{"compound": "In3AsSe3", "space_group": "Cm", "method": "HSE06", "calculated smallest direct gap [eV]": 0.93}